Calculated properties

| Crystal | Symmetry | System | Functional | Remark | Result |
|---|---|---|---|---|---|
| NaLiMgCl4 | P2/m | - | r2SCAN+D3(BJ) | - | ΔHf -2.18 eV atom⁻¹ |
| FeNiSi2 | P4/mmm | - | hybrid DFT (HSE06) | - | average volume per atom 10.8 Å3/atom |
| CuZn3Te4 | P-43m | ε_biax = +1% in the (110) plane | hybrid DFT (HSE06) | - | ΔE vs. the undeformed cell 1.275 meV/atom; avg. in-plane stress (+ = tension) 0.643 GPa |
| Pb2Si | Imma | - | DFT (PBEsol) | without LO-TO splitting | ω_max(Γ) 486 cm^-1 |
| MoSnPtS6 | Cm | - | HISS | doubtful | calculated bandgap 0.49 eV |
| CaCuTeF | P4/nmm | ε_biax = -1.5% in the (001) plane | vdW-DF3-opt2 | - | average volume per atom 18.4 Å3/atom |
| NaC2S2 | C2/m | - | DFT (r2SCAN) | - | ΔHf -0.17 eV atom⁻¹ |
| Ti3MoSi2 | P-3m1 | - | PET-OMat-S (machine-learned potential) | - | ΔHf -0.56 eV atom⁻¹ |
| Mn2Fe2HfZrSi4 | C222 | - | PBEsol+DMFT | - | largest long-lived d-shell local moment in the paramagnetic state 2.537 μ_B; maximum equal-time d-shell moment 2.923 μ_B |
| TiZrTaS6 | P3m1 | - | r2SCAN+D3(BJ) | without LO-TO splitting | ω_max(Γ) 387 cm^-1 |
| Ta4TiCN4 | P3m1 | - | DFT (LDA) | - | near-Fermi-level density of states (DOS, window half-width ≈ 0.2 eV) 0.489 states/eV per atom; maximum site-projected spin moment 0.000 μ_B |
| Si3Ge7 | R3m | -2% biaxial strain in the (0001) plane | DFT (r2SCAN) | - | unit cell dimension a 3.880 angstrom; unit-cell parameter c 48.82 angstrom; density 4.638 g/cm^3; average nearest-neighbor distance 2.390 angstrom; minimum first-shell coordination distance d_min of Ge 2.383 angstrom; distance from germanium to the furthest atom in its first coordination sphere 2.444 angstrom |
| BeZn3S2Se2 | R3m | - | PET-OMAD-S (machine-learned potential) | - | B0 72 GPa |
| CoPb2 | I4/mcm | - | DFT (r2SCAN) | - | lowest zone-centre optic mode frequency (negative when imaginary) 60.41 cm^-1 |
| TaRh2 | Cmmm | ε_biax = -0.8% in the (001) plane | rVV10 | - | near-Fermi-level density of states (DOS, window half-width ≈ 0.2 eV) 0.514 states/eV per atom |
| Na2AsPS4 | P1 | -1% strain applied along the [001] axis | DFT (PBEsol) | - | ΔE vs. the undeformed cell 0.118 meV/atom; uniaxial stress (tension positive) -0.163 GPa |
| Cd4SnSb | P4/mmm | cell parameters taken from Mg4SnSb | hybrid DFT (HSE06) | - | calculated bandgap 0.00 eV |
| Ca2VAsO7 | Cm | +0.5% uniaxial strain along [100] | vdW-DF-cx | - | calculated bandgap 3.59 eV |
| MgZn2SeTe2 | P3m1 | +2.4% uniaxial strain along [0001] | PET-OMAD-S (machine-learned potential) | - | mean κ_lat (T = 300 K) 6.497 W/(m K); lattice contribution to the thermal conductivity normal to the c axis at 300 K 6.530 W/(m K); κL along the c axis at 300 K 6.433 W/(m K); isotopically pure lattice thermal conductivity κ_pure at 300 K, averaged over x, y and z 6.706 W/(m K) |
| Bi2GeSb2Te7 | P-3m1 | - | DFT (r2SCAN) | - | calculated minimum direct band gap 0.556 eV |
| BaCa2Mg | Fm-3m | - | DFT (PBEsol) | - | average volume per atom 36.9 Å3/atom |
| ordered SrS0.25Se0.75 | P4/mmm | - | DFT (PBEsol) | - | elastic Debye temperature θD 281.2 K |
| MgIn2SnAs4 | I-42m | at 1 GPa | PBEsol+D3(BJ) | - | average volume per atom 26.5 Å3/atom |
| BaPdP | P63/mmc | - | hybrid DFT (HSE06) | - | lowest zone-centre optic mode frequency (negative when imaginary) 64.56 cm^-1 |
| MgLaNi2P2 | P-3m1 | ε_biax = -0.5% in the (11-20) plane | MACE-MPA-0 (machine-learned potential) | without LO-TO splitting | ω_max(Γ) 302 cm^-1 |
| Sr3CaBr8 | I4/mmm | - | hybrid DFT (HSE06) | - | average volume per atom 33.1 Å3/atom |
| ordered HgSe0.4Te0.6 | R3m | +1.5% strain applied along the [1-100] axis | SevenNet-l3i5 (machine-learned potential) | - | average volume per atom 34.6 Å3/atom |
| ordered GaP0.5As0.5 | Pmc21 | - | DFT (PBEsol) | - | average volume per atom 21.3 Å3/atom |
| InAl2B2N5 | Imm2 | +3% strain along [001], no Poisson relaxation | MACE-MPA-0+D3(BJ) (machine-learned potential) | - | ΔE vs. the undeformed cell 10.32 meV/atom; uniaxial stress (tension positive) 11.97 GPa |
| Be2LiGaSe4 | I-42m | - | hybrid DFT (HSE06) | - | average volume per atom 19.7 Å3/atom |
| Ga3AlPAs3 | Pmm2 | -0.75% strain applied along the [010] axis | DFT (r2SCAN) | - | static k value 12.1 |
| ZrSe2 | P21/m | - | hybrid DFT (HSE06) | - | average volume per atom 23.3 Å3/atom |